Simulation summary

When CH3CH2I* → CH2CH2I* + H* on Ru(0001) at a MeCp precoverage of 1.9 nm⁻² (1.59 nm² cell) is calculated with optB88-vdW//rev-vdW-DF2 (remark: the same calculation in rev-vdW-DF2 missed its lab check on clean surfaces' barriers; any barrier to entering the layer is left out; the saddle is mainly another motion than the bond's breaking; further bonds break past the saddle; the top lies below the separated reactants or products), the energy of the activated complex relative to the reactant in the gas phase is -1.17 eV.